DFT results

formula; space group; functional; result
BaSn2; P-3m1, No. 164; r2SCAN meta-GGA; "mean Bader charge (Ba) 1.24 e; mean Bader charge (Sn) -0.62 e"
Mo2Rh6Pt; C2/m, No. 12; r2SCAN meta-GGA; "mean Bader charge (Mo) 1.05 e; mean Bader charge (Rh) -0.25 e; mean Bader charge (Pt) -0.63 e"
Gd3ONSe2; C2/m, No. 12; r2SCAN meta-GGA; "mean Bader charge (Gd) 1.93 e; mean Bader charge (O) -1.38 e; mean Bader charge (N) -1.75 e; mean Bader charge (Se) -1.34 e"
C6H5FN2O; P21/c, No. 14; r2SCAN+rVV10; "mean Bader charge (C) 0.40 e; mean Bader charge (H) 0.21 e; mean Bader charge (O) -0.78 e; mean Bader charge (N) -0.98 e; mean Bader charge (F) -0.69 e"
NaRaIrH6; F-43m, No. 216; r2SCAN meta-GGA; "mean Bader charge (Na) 0.88 e; mean Bader charge (Ra) 1.52 e; mean Bader charge (Ir) 0.02 e; mean Bader charge (H) -0.40 e"
C7H10O5; P1, No. 1; r2SCAN+rVV10; "mean Bader charge (C) 0.58 e; mean Bader charge (H) 0.18 e; mean Bader charge (O) -1.18 e"
C11H18N2O3S2; P-1; r2SCAN+rVV10; "mean Bader charge (C) 0.43 e; mean Bader charge (H) 0.08 e; mean Bader charge (O) -1.21 e; mean Bader charge (N) -1.29 e; mean Bader charge (S) 0.07 e"
Sc2MgPd2; Immm; r2SCAN meta-GGA; "mean Bader charge (Sc) 1.52 e; mean Bader charge (Mg) 1.43 e; mean Bader charge (Pd) -2.23 e"
KLiRuBr6; P312; r2SCAN+rVV10; "mean Bader charge (K) 0.85 e; mean Bader charge (Li) 0.90 e; mean Bader charge (Ru) 1.13 e; mean Bader charge (Br) -0.48 e"
Ca3Pd7Bi4; C2/m; r2SCAN meta-GGA; "mean Bader charge (Ca) 1.43 e; mean Bader charge (Pd) -0.60 e; mean Bader charge (Bi) -0.02 e"
MnCr3P6Te2O24; P1; r2SCAN+U; "mean Bader charge (Mn) 1.61 e; mean Bader charge (Cr) 2.02 e; mean Bader charge (P) 3.88 e; mean Bader charge (Te) 2.18 e; mean Bader charge (O) -1.47 e"
CaEu(OH)2Cl2; P3m1; r2SCAN meta-GGA; "mean Bader charge (Ca) 1.63 e; mean Bader charge (Eu) 1.60 e; mean Bader charge (O) -1.36 e; mean Bader charge (H) 0.57 e; mean Bader charge (Cl) -0.82 e"